compound  space group  case  method  remark  result
CdInPS  No. 160  (01-18) surface  r²SCAN+rVV10  -  γ$_{surf}$ 0.72 J/m²
Tb$_{3}$Al$_{2}$  No. 136  -  r2SCAN meta-GGA  -  ΔE$_{f}$ -0.39 eV atom⁻¹
Eu$_{2}$HoTaO$_{6}$  No. 14  neutral point defect V$_{O}$, O-rich  r2SCAN meta-GGA  -  defect formation enthalpy ΔH$_{f}$ 6.89 eV
Ca3C3Se  P-6m2  (10-12) surface  r2SCAN meta-GGA  may be polar  γ$_{surf}$ 0.91 J/m²
LaSiTe$_{3}$  No. 148  -  DD-RSH-CAM with spin-orbit coupling  -  calculated bandgap difference (lowest direct − fundamental, DD-RSH-CAM) 0.13 eV
NaY$_{2}$OF$_{5}$  No. 119  -  r2SCAN meta-GGA  -  B$_{0}$ 90 GPa
ZnGa5HfN7  C222  (101) surface  r2SCAN meta-GGA  -  r2SCAN-calculated energy of nondissociative adsorption of CH$_{4}$ -0.50 eV
Cu$_{3}$S$_{2}$  No. 160  -  DFT (PBEsol)  -  modulus of rigidity (G) 24 GPa; modulus of elasticity in tension 67 GPa
Sr$_{7}$Ag$_{7}$CuHg(AsO$_{4}$)$_{8}$  No. 1  -  r²SCANh  -  atomic volume 14.8 Å³/atom
nickel antimonate (NiSb$_{2}$O$_{6}$)  No. 136  (110) surface  r²SCAN+U  -  valence band maximum below the vacuum level 7.25 eV
Mg$_{2}$Ni$_{3}$P  No. 166  -  r2SCAN meta-GGA  -  theoretical density 5.62 g/cm³; energy above the convex hull of competing phases -42 meV/atom; cohesive energy (E$_{coh}$) 3.94 eV atom⁻¹; total density of states (TDOS) at E$_{F}$ 0.52 per eV per atom
Rb$_{2}$MgZn$_{2}$Sn$_{2}$S$_{8}$  No. 5  -  HSE06 hybrid DFT  -  calculated E$_{gap}$ 2.57 eV